Within r2SCAN, Ga_Zn (site 5 of 7) in S₄Se₂TeZn₇ (R3m, rhombohedral) (1 in every 21 substituted) is found to have a lattice constant a of 3.949 Å, a lattice constant c of 68.08 Å, a mean distance from the doped site to its 4 nearest neighbours of 2.558 Å and a change in volume per atom of 1.065 %.
Within r2SCAN, ordered ZnSe₀.₂₅S₀.₇₅ (P4̄3m, cubic) is found to have a lattice constant a of 5.458 Å.
A free-standing 2D crystal of Cl₂Cu₂P₂W was studied in r2SCAN, where its lattice constant a equals 7.376 Å, its lattice constant b equals 8.135 Å and its height between the outermost atoms equals 2.762 Å.
Sn3GeO8 (Cmmm) was studied in r2SCAN, where its lattice constant a equals 6.600 Å, its lattice constant b equals 6.629 Å and its lattice constant c equals 6.259 Å.
Pb substituting for Ga in GaAlAsSb (Pmm2) (1 in 8) was studied in r2SCAN, where its lattice constant a equals 4.193 Å, its lattice constant b equals 4.262 Å, its lattice constant c equals 5.951 Å, its mean distance from the doped site to its 4 nearest neighbours equals 2.844 Å and its change in volume per atom equals 2.522 %.
Within PBE, Ti substituting for In (site 3 of 3) in In5AsSb4 (I-4m2) (20% Ti) is found to have a lattice constant a of 4.604 Å, a lattice constant c of 32.31 Å, a mean distance from the doped site to its 4 nearest neighbours of 2.734 Å and a change in volume per atom of -2.469 %.
Within PBEsol, Pb_La in CuLaOSe (P4/nmm, tetragonal) (1 in every 8 substituted) is found to have a lattice constant a of 4.019 Å, a lattice constant c of 8.743 Å, a mean distance from the doped site to its 4 nearest neighbours of 2.415 Å and a change in volume per atom of 1.298 %.
La_Ba in Ba₂O₉SrZr₃ (P3̄m1, trigonal) (1 in every 4 substituted) was studied in PBE, where its lattice constant a equals 5.952 Å, its lattice constant c equals 7.294 Å, its mean distance from the doped site to its 12 nearest neighbours equals 2.952 Å and its change in volume per atom equals -0.443 %.
Within r2SCAN, MnO (R3̄m, rhombohedral) is found to have a lattice constant a of 3.152 Å and a lattice constant c of 7.504 Å. When it is measured, a = 4.45 Å (NaCl type, rhombohedrally distorted).
Hg_Al in AlLi₂Pd (F4̄3m, cubic) (1 in every 8 substituted) was studied in PBE, where its lattice constant a equals 6.140 Å, its mean distance from the doped site to its 8 nearest neighbours equals 2.743 Å and its change in volume per atom equals 1.899 %.
Within r2SCAN, bcc Cr is found to have a lattice constant a of 2.819 Å, a density of 7.705 g/cm³, a mean distance to the nearest neighbour of 2.442 Å and a shortest distance between two atoms of 2.442 Å. When it is measured, a = 2.88 Å (bulk) and the density is 7.2 g/cm³ (at STP).
Ca₃NSb (Pm3̄m, cubic) was studied in PBE, where its lattice constant a equals 4.873 Å. Experimentally, Ca3NSb (Pm-3m) has a = 4.854 Å (cubic antiperovskite).
Within PBE+D3(BJ), Cl_S (next to 3 Hf) in ordered Hf₀.₅Zr₀.₅SSe (P3m1, trigonal) (doped at 1 in 8, biaxially strained by +1% in the (0001) plane) is found to have a lattice constant a of 3.709 Å, a lattice constant c of 11.80 Å, a mean distance from the doped site to its 3 nearest neighbours of 2.675 Å and a change in volume per atom of 0.429 %.
Within PBE, GaP (I-4m2) (under +1.2% of biaxial strain in the (001) plane) is found to have a lattice constant a of 3.938 Å and a lattice constant c of 5.451 Å.
Within rVV10, SnGeSb4Se4Te4 (Cm) is found to have a lattice constant a of 27.29 Å, a lattice constant b of 4.267 Å, a lattice constant c of 7.400 Å, a density of 5.822 g/cm³, a mean distance to the nearest neighbour of 2.907 Å and a β of the conventional cell of 95.12 °.
Within r2SCAN, Zr_Ti in MoSi₂Ti (Pmn2₁, orthorhombic) (with 25% zirconium) is found to have a lattice constant a of 3.965 Å, a lattice constant b of 6.126 Å, a lattice constant c of 4.880 Å, a mean distance from the doped site to its 7 nearest neighbours of 2.713 Å and a change in volume per atom of 2.714 %.
AlCl₂MnO₂ (Pmm2, orthorhombic) was studied in rVV10, where its lattice constant a equals 3.271 Å, its lattice constant b equals 3.707 Å, its lattice constant c equals 7.800 Å, its density equals 3.244 g/cm³, its mean distance to the nearest neighbour equals 2.060 Å and its mean distance from Mn to its 4 nearest neighbours equals 2.017 Å.
Within PBE, H₄Li₂Pd (I4/mmm, tetragonal) is found to have a lattice constant a of 4.841 Å, a lattice constant c of 5.663 Å, a density of 3.111 g/cm³, a mean distance to the nearest neighbour of 1.810 Å and a shortest distance between two atoms of 1.646 Å.
Co₂MnPd (P4mm, tetragonal) was studied in PBE, where its lattice constant a equals 2.747 Å, its lattice constant c equals 6.820 Å, its density equals 9.011 g/cm³, its mean distance to the nearest neighbour equals 2.507 Å and its shortest distance between two atoms equals 2.397 Å.
A free-standing 2D crystal of Ge₂SbScSe₅ was studied in PBEsol, where its lattice constant a equals 3.920 Å and its height between the outermost atoms equals 12.96 Å.
AlCo (P3̄m1, trigonal) was studied in PBEsol, where its lattice constant a equals 2.663 Å and its lattice constant c equals 12.44 Å.
Within r2SCAN, 2H-Si₀.₅Ge₀.₅ is found to have a lattice constant a of 3.904 Å, a lattice constant c of 6.451 Å, a density of 3.928 g/cm³, a mean distance to the nearest neighbour of 2.396 Å and a shortest distance between two atoms other than H of 2.396 Å.
Mo_Ta in ordered LiTa₀.₅Nb₀.₅O₃ (R3, rhombohedral) (1 in every 4 substituted) was studied in PBEsol, where its lattice constant a equals 5.133 Å, its lattice constant c equals 13.76 Å, its mean distance from the doped site to its 6 nearest neighbours equals 1.947 Å and its change in volume per atom equals -0.394 %.
Hf substituting for Nb in NbPt2Si3 (Pmc21) (1 in 4) was studied in r2SCAN, where its lattice constant a equals 3.575 Å, its lattice constant b equals 9.421 Å, its lattice constant c equals 5.521 Å, its mean distance from the doped site to its 10 nearest neighbours equals 2.781 Å and its change in volume per atom equals 1.193 %.
Cd_Al (next to 9 Al and 2 Ru) in Al₁₂CuRu (Amm2, orthorhombic) (1 in every 48 substituted) was studied in r2SCAN (remark: doubtful: the k-mesh, or the interpolation on it, may be too coarse), where its lattice constant a equals 8.731 Å, its lattice constant b equals 7.502 Å and its lattice constant c equals 6.687 Å.
Within PBEsol, orthorhombic PtSi (Pnma, orthorhombic) is found to have a lattice constant a of 5.585 Å, a lattice constant b of 3.607 Å and a lattice constant c of 5.913 Å. Experimentally, PtSi (Pnma) has a = 5.93 Å (oP8, on the paper's own axes).
HfTi₂ (P3̄m1, trigonal) was studied in PBEsol, where its lattice constant a equals 3.008 Å and its lattice constant c equals 14.13 Å.
GeN₂Zn (R3m, rhombohedral) was studied in PBE, where its lattice constant a equals 3.221 Å, its lattice constant c equals 15.97 Å, its density equals 5.764 g/cm³, its mean distance to the nearest neighbour equals 1.893 Å and its shortest distance between two atoms equals 1.797 Å.
Within PBE+D3(BJ), Bi_Se (site 3 of 4) in S₂Se₄Sn₃ (P3m1, trigonal) (with 6.25% bismuth) is found to have a lattice constant a of 3.806 Å, a lattice constant c of 17.96 Å, a mean distance from the doped site to its 3 nearest neighbours of 2.859 Å and a change in volume per atom of 1.800 %.
Within LDA, Ga_Sn (next to 1 Ge and 3 Sn) in ordered Ge₀.₂₅Sn₀.₇₅ (P2/m, monoclinic) (with 4.17% gallium) is found to have a lattice constant a of 7.631 Å, a lattice constant b of 4.409 Å, a lattice constant c of 7.671 Å, a mean distance from the doped site to its 4 nearest neighbours of 2.566 Å and a change in volume per atom of -1.591 %.
W_Ti (next to 1 C and 5 N) in C₂N₃Ti₅ (I4/mmm, tetragonal) (with 20% tungsten) was studied in PBE, where its lattice constant a equals 3.041 Å, its lattice constant c equals 21.50 Å, its mean distance from the doped site to its 6 nearest neighbours equals 2.158 Å and its change in volume per atom equals 1.318 %.
Within rVV10, Sb_Te (site 2 of 4) in ordered W₀.₂₅Mo₀.₇₅Te₂ (P6̄m2, hexagonal) (1 in every 24 substituted) is found to have a lattice constant a of 3.603 Å, a lattice constant c of 28.20 Å, a mean distance from the doped site to its 3 nearest neighbours of 2.777 Å and a change in volume per atom of -0.676 %.